Calculations on Co₂B(110) (I4/mcm) covered by MoTe₂(001) (P2₁/m) with r2SCAN+rVV10 yield a work of separation of 1.75 J/m2, a shortest distance across the interface of 2.50 angstrom and a contact potential difference (CPD) of -0.110 eV.
With DFT-r2SCAN, we obtain for an Er₃Si₅/Si(001) stack, with Se segregation an interface energy of 0.656 J/m2.